Calculated properties

| Crystal | Symmetry | System | Method | Electronic density of states near the Fermi level (within about 0.2 eV) [states/eV per atom] |
|---|---|---|---|---|
| ZnPtSr | - | (10-10) surface slab, around 12 Å in thickness, indices relative to the ordered structure's axes | hybrid DFT (HSE06) | 0.272 |
| orthorhombic AlWO4 | Cmmm | - | SCAN+rVV10 | 0.141 |